Simulation summary

## amorphous SiO2 (low density), reaction Si-O + H2 → Si-H + H-O of one molecule with one Si-O bond, prior to gas exposure, at one typical 1.61 Å bond between the Si to be attacked (bound to 4 O) and the leaving O (bound to 2 Si, bond angle 146°)
r²SCAN+rVV10 results
remark: the glass is a bond-switching model
Bader charge of the attacked Si: 3.26 e
Bader charge of the leaving O: -1.63 e

## hydrogenated amorphous silicon carbide (SiC:H) with 42% H (modelled as Si40C44H60), reaction Si-C + HBr → Si-Br + H-C of one molecule with one Si-C bond, at one 1.9 Å bond picked for a low transition state, with the attacked Si bonded to 4 C, and the leaving C to 4 Si at angles of 84°, 104° and 136° to the bond, before the molecule comes
r²SCAN+rVV10 results
remark: the glass is a bond-switching model
Bader charge of the attacked Si: 2.78 e
Bader charge of the leaving C: -2.71 e

## hydrogenated amorphous silicon carbonitride (SiCN:H) with 21% H (modelled as Si46N32C26H28), reaction Si-N + H2 → Si-H + H-N of one molecule with one Si-N bond, at one 1.74 Å bond picked as typical, with the attacked Si bonded to 2 N and 2 C, and the leaving N to 3 Si at angles of 90° and 129° to the bond, with the molecule beside it, before it reacts
r²SCAN+rVV10 results
remark: the glass is a bond-switching model
Bader charge of the attacked Si: 2.96 e
Bader charge of the leaving N: -2.31 e
Bader charge of the molecule's attacking H: -0.01 e
Bader charge of the transferred H: -0.04 e

## amorphous organosilicate dielectric (SiCOH) averaging 0.33 methyl groups per silicon atom (simulated as Si30C10O55H30), reaction Si-CH3 + H2S → Si-SH + CH4 of one molecule with one Si-CH3 bond, transition state for one representative 1.83 Å Si–C bond, attacked Si coordinated by 3 O and 1 C, leaving C by 3 H and 1 Si at 110°, 111° and 112° to that bond
r²SCAN+rVV10 results
remark: the glass is a bond-switching model
Bader charge of the attacked Si: 3.12 e
Bader charge of the leaving C: -0.56 e
Bader charge of the molecule's S: -0.46 e
Bader charge of the transferred H: 0.14 e

## amorphous phase of Zn2SiO4, reaction Si-O + CH3OH → Si-OCH3 + H-O of one molecule with one Si-O bond, one low-TS site: 1.58 Å Si–O bond, target Si with 4 O nearest neighbours, departing O with 1 Si and 1 Zn nearest neighbours at an angle of 136° to the bond, at the saddle point
r²SCAN+rVV10 results
remark: a learned potential made the glass; other bonds change too; the attacked bond doesn't fully break; a higher saddle may lie on the way
Bader charge of the attacked Si: 3.21 e
Bader charge of the leaving O: -1.44 e
Bader charge of the molecule's O: -1.23 e
Bader charge of the transferred H: 0.65 e

## organosilicate glass (SiCOH) in porous form (methyl:Si = 2:3, cell formula Si27C18O45H54), reaction Si-O + CH3OH → Si-OCH3 + H-O of one molecule with one Si-O bond, at one 1.63 Å bond picked for a low product, with the attacked Si bonded to 3 O and 1 C, and the leaving O to 2 Si at an angle of 138° to the bond, before the molecule comes
r²SCAN+rVV10 results
remark: the glass is a bond-switching model
Bader charge of the attacked Si: 3.16 e
Bader charge of the leaving O: -1.64 e

## amorphous phase of TiSi2O6, reaction Si-O + NH3 → Si-NH2 + H-O of one molecule with one Si-O bond, reacted configuration for one typical 1.63 Å bond, starting first shell of attacked Si: 4 O, of departing O: 2 Si, starting angle at O 126°
r²SCAN+rVV10 results
remark: a learned potential made the glass; other bonds change too
Bader charge of the attacked Si: 3.21 e
Bader charge of the leaving O: -1.45 e
Bader charge of the molecule's N: -1.57 e
Bader charge of the transferred H: 0.64 e

## silicon-rich amorphous SiN:H containing 13 at.% hydrogen (modeled as Si52N56H16), reaction Si-Si + H2 → Si-H + H-Si of one molecule with one Si-Si bond, at one 2.37 Å bond picked as typical, with the attacked Si bonded to 2 N and 2 Si, and the leaving Si to 1 H, 2 N and 1 Si at angles of 100°, 114° and 119° to the bond, at the transition state
r²SCAN+rVV10 results
remark: the glass is a bond-switching model; other bonds change too; the highest of 2 saddles; a higher saddle may lie on the way
Bader charge of the attacked Si: 1.73 e
Bader charge of the leaving Si: 2.81 e
Bader charge of the molecule's attacking H: -0.78 e
Bader charge of the transferred H: -0.51 e

## amorphous Al2SiO5, reaction Si-O + HCl → Si-Cl + H-O of one molecule with one Si-O bond, at one 1.63 Å bond picked as typical, with the attacked Si bonded to 4 O, and the leaving O to 2 Si at an angle of 137° to the bond, in the product
r²SCAN+rVV10 results
remark: a learned potential made the glass; other bonds change too
Bader charge of the attacked Si: 3.20 e
Bader charge of the leaving O: -1.47 e
Bader charge of the molecule's Cl: -0.76 e
Bader charge of the transferred H: 0.67 e

## borophosphosilicate glass with three B and two P to 14 Si (modelled as Si28B6P4O75), reaction Si-O + CH3OH → Si-OCH3 + H-O of one molecule with one Si-O bond, at one 1.64 Å bond picked for a low product, with the attacked Si bonded to 4 O, and the leaving O to 1 P and 1 Si at an angle of 137° to the bond, with the molecule beside it, before it reacts
r²SCAN+rVV10 results
remark: the glass is a bond-switching model
Bader charge of the attacked Si: 3.26 e
Bader charge of the leaving O: -1.60 e
Bader charge of the molecule's O: -1.16 e
Bader charge of the transferred H: 0.60 e

## amorphous phase of Si4O5N2, reaction Si-O + HBr → Si-Br + H-O of one molecule with one Si-O bond, transition state of attack on Si bonded to 3 O and 1 N at one representative 1.64 Å bond, displacing O bonded to 2 Si at 117° to that bond
r²SCAN+rVV10 results
remark: a learned potential made the glass
Bader charge of the attacked Si: 3.18 e
Bader charge of the leaving O: -1.57 e
Bader charge of the molecule's Br: -0.58 e
Bader charge of the transferred H: 0.59 e

## OSG (SiCOH) with one methyl group per Si atom (modeled as Si22C22O33H66), reaction Si-CH3 + HBr → Si-Br + CH4 of one molecule with one Si-CH3 bond, transition-state structure for one Si–C bond (initially 1.85 Å) chosen for its low-lying TS, where the attacked Si has 2 O and 2 C neighbors and the leaving C has 3 H and 1 Si, at 111°, 111° and 113° to the bond
r²SCAN+rVV10 results
remark: the glass is a bond-switching model
Bader charge of the attacked Si: 2.98 e
Bader charge of the leaving C: -0.30 e
Bader charge of the molecule's Br: -0.69 e
Bader charge of the transferred H: 0.00 e

## PSG with a cation fraction P/(P + Si) of 1/9 (model Si32P4O74), reaction Si-O + CH3OH → Si-OCH3 + H-O of one molecule with one Si-O bond, at one 1.63 Å bond picked for a low transition state and for a low product, with the attacked Si bonded to 4 O, and the leaving O to 2 Si at an angle of 126° to the bond, in the product
r²SCAN+rVV10 results
remark: the glass is a bond-switching model
Bader charge of the attacked Si: 3.26 e
Bader charge of the leaving O: -1.48 e
Bader charge of the molecule's O: -1.39 e
Bader charge of the transferred H: 0.67 e

## Si32C16O48H32 model of organosilicate glass (SiCOH) in which one bridge in four is CH2, reaction Si-O + CH3OH → Si-OCH3 + H-O of one molecule with one Si-O bond, with the unreacted molecule next to a single site chosen for low TS energy (bond length 1.64 Å, attacked Si bound to 3 O and 1 C, leaving O bound to 2 Si at 131° to the bond)
r²SCAN+rVV10 results
remark: the glass is a bond-switching model
Bader charge of the attacked Si: 3.14 e
Bader charge of the leaving O: -1.64 e
Bader charge of the molecule's O: -1.20 e
Bader charge of the transferred H: 0.62 e

## amorphous hydrogenated silicon with 10 at.% hydrogen content (simulated as H12Si108), reaction Si-Si + HCl → Si-Cl + H-Si of one molecule with one Si-Si bond, at one 2.37 Å bond picked as typical, with the attacked Si bonded to 4 Si, and the leaving Si to 4 Si at angles of 90°, 96° and 116° to the bond, in the product
r²SCAN+rVV10 results
remark: a learned potential made the glass; the molecule splits at another bond first
Bader charge of the attacked Si: 0.31 e
Bader charge of the leaving Si: 0.71 e
Bader charge of the molecule's Cl: -0.81 e
Bader charge of the transferred H: -0.66 e

## amorphous SiOCN with 11% H (modelled as Si40O40N18C10H14), reaction Si-C + HCl → Si-Cl + H-C of one molecule with one Si-C bond, at one 2.02 Å bond picked as typical, with the attacked Si bonded to 2 O and 2 C, and the leaving C to 4 Si at angles of 100°, 110° and 122° to the bond, before the molecule comes
r²SCAN+rVV10 results
remark: the glass is a bond-switching model
Bader charge of the attacked Si: 2.97 e
Bader charge of the leaving C: -2.73 e

## amorphous HfSiO4, reaction Si-O + HCl → Si-Cl + H-O of one molecule with one Si-O bond, at one 1.62 Å bond picked as typical, with the attacked Si bonded to 4 O, and the leaving O to 2 Si at an angle of 138° to the bond, at the transition state
r²SCAN+rVV10 results
remark: a learned potential made the glass; other bonds change too; the attacked bond doesn't fully break
Bader charge of the attacked Si: 3.21 e
Bader charge of the leaving O: -1.55 e
Bader charge of the molecule's Cl: -0.73 e
Bader charge of the transferred H: 0.67 e

## borosilicate glass with four B to 15 Si (modelled as Si30B8O72), reaction Si-O + HCl → Si-Cl + H-O of one molecule with one Si-O bond, at one 1.63 Å bond picked for a low product, with the attacked Si bonded to 4 O, and the leaving O to 1 B and 1 Si at an angle of 137° to the bond, in the product
r²SCAN+rVV10 results
remark: the glass is a bond-switching model
Bader charge of the attacked Si: 3.20 e
Bader charge of the leaving O: -1.45 e
Bader charge of the molecule's Cl: -0.75 e
Bader charge of the transferred H: 0.64 e

## a-SiOₓ (x = 1.5, Si44O66 model), reaction Si-Si + H2 → Si-H + H-Si of one molecule with one Si-Si bond, at one 2.36 Å bond picked for a low transition state, with the attacked Si bonded to 2 O and 2 Si, and the leaving Si to 2 O and 2 Si at angles of 97°, 115° and 117° to the bond, before the molecule comes
r²SCAN+rVV10 results
remark: the glass is a bond-switching model
Bader charge of the attacked Si: 1.66 e
Bader charge of the leaving Si: 1.43 e

## amorphous SiO2 with one OH group to six Si (modelled as Si36O75H6), reaction Si-O + H2S → Si-SH + H-O of one molecule with one Si-O bond, at one 1.61 Å bond picked for a low product, with the attacked Si bonded to 4 O, and the leaving O to 2 Si at an angle of 141° to the bond, with the molecule beside it, before it reacts
r²SCAN+rVV10 results
remark: the glass is a bond-switching model
Bader charge of the attacked Si: 3.27 e
Bader charge of the leaving O: -1.64 e
Bader charge of the molecule's S: 0.04 e
Bader charge of the transferred H: 0.02 e

## amorphous phase of La2Si2O7, reaction Si-O + H2S → Si-SH + H-O of one molecule with one Si-O bond, one 1.65 Å Si–O bond chosen for a low transition state, attacked Si bonded to 4 O, leaving O bonded to 1 Si and 2 La at 96° and 108° to the bond, in the product
r²SCAN+rVV10 results
remark: a learned potential made the glass; other bonds change too; the molecule falls apart with no barrier; the attacked bond doesn't fully break
Bader charge of the attacked Si: 3.17 e
Bader charge of the leaving O: -1.52 e
Bader charge of the molecule's S: -0.62 e
Bader charge of the transferred H: 0.68 e